Formula  Case  Functional  Remark  Result
gas-phase dissociation BCl2(NSi2H6)⁻ → BCl(NSi2H6)⁻ (rearranged) + Cl  -  ωB97M-V//ωB97X-D3(BJ)  not checked against measurements; the ion is at best metastable  0 K dissociation energy 2.47 eV
amorphous In-Ga-Zn oxide (In:Ga:Zn = 4:2:3)  O atom (bonded to 3 In and 1 Ga; 2.73 Å from the defect) at an O vacancy (charge +2; the missing O was bonded to 2 In and 2 Zn; nearest metals In at 2.2 Å, Zn at 2.3 Å, Zn at 2.4 Å, In at 2.5 Å and In at 3.4 Å)  r²SCAN  such values missed their lab check; a learned potential made the glass  ¹⁷O quadrupolar coupling constant C_Q -3.18 MHz; η (EFG) 0.28
polar orthorhombic (Pca21) Hf0.5Zr0.5O2 with Sn on 18.8% of the cation sites  stress-free, one quasi-random Hf13Zr13Sn6O64 cell  GGA-PBEsol  -  mean static relative permittivity at constant strain 24.5; ε_a at fixed strain (static, long axis) 20.1; ε_b at fixed strain (static) 26.0; static dielectric constant parallel to the polarization axis c at constant strain 27.5
surface reaction CH₃_ads → CH₂_ads + H_ads on single-crystal Ru(101̄5)  -  rev-vdW-DF2  -  C-H separation at the saddle point for the dissociating bond 1.63 Å; ν‡ (magnitude of the imaginary frequency, fixed slab) 843 1/cm; q_ads(TS), net Bader charge -0.35 e; ZPE difference between transition state and initial state -0.12 eV
gaseous Ni(CO)(PMe3)  name: carbonyl(trimethylphosphine)nickel  ωB97X-D3(BJ)  -  zero-point energy E_ZP 3.345 eV
Pca21-phase Hf₀.₅Zr₀.₅O₂ doped with 3.12% Y and 3.12% Sc (cation-site basis) and containing 1.56% compensating O vacancies (O-site basis)  stress-free cell, one SQS of composition Hf₁₅Zr₁₅YScO₆₃, uniform +P to -P reversal, polar ↔ spacer layers  r2SCAN+rVV10  this method missed its lab check; another path to the same state is lower; real films switch at far lower fields  ideal coercive field from the steepest point of the switching energy profile, forward 17.9 MV/cm; intrinsic coercive field for backward switching, from the steepest slope of the energy path 13.4 MV/cm
bond scission of ReI⁺ in vacuum leading to separated Re⁺ and I  -  ωB97M-V//ωB97X-D3(BJ)  not checked against measurements; includes a large, rough spin-orbit shift  0 K dissociation energy 2.17 eV
cleavage of the Si–O bond in Si(CH₃)(OH)₂-OSiH₃, a molecular model of low-k organosilicate glass, by aqueous HCl  associative route in 1 M pre-associated etchant with 3 extra explicit solvent waters  ωB97M-V/C-PCM//B3LYP-D4  this method missed its lab check  largest free energy barrier at 25 °C measured from the reactants or any preceding minimum 81.4 kJ/mol; base-10 logarithm of the per-bond Eyring rate in s⁻¹ at 25 °C and a pre-associated etchant concentration of 1 mol L⁻¹ -1.5